PBE+D3(BJ) run on HfZrSe2Te2 (space group P2/m), sheet, 1 layer finished: mean distance to the nearest neighbour = 2.748 Å, height between the outermost atoms = 3.770 Å, lattice constant a = 3.760 Å, lattice constant b = 6.627 Å
DFT (PBE) run on tetragonal IrO2 (space group P4_2/mnm), (001)-oriented surface, 8.0 Å thin film finished: mean distance to the nearest neighbour = 1.934 Å, distance between the film's outermost nuclei = 6.361 Å, shortest distance between two atoms = 1.898 Å